DFT results

According to r2SCAN+rVV10, the band of the Si-O stretch of OH bonded to Si (mixed with the motion of the slab's own bonds; bend of OH bonded to Si; the higher in wavenumber of 2 such; 6 modes per cell) at the reacting site after the step Hf-O-H* + HfCl4 → Hf-O-HfCl3* + HCl (earlier: HfCl4 binds at O-H and loses Cl as HCl, then H2O replaces the grafted group's Cl with OH, releasing HCl (three times)) on α-cristobalite SiO₂(101) surface with 4.9 single silanol groups per nm² (1.6 nm² cell) (remark: the product may have lower forms) has a d_avg of the bonds involved in the stretching mode of 1.619 Å, a longitudinal Cartesian force constant between the bonded atoms of 28.2 eV/Å² and a contrib. of named motion to band of 59 %.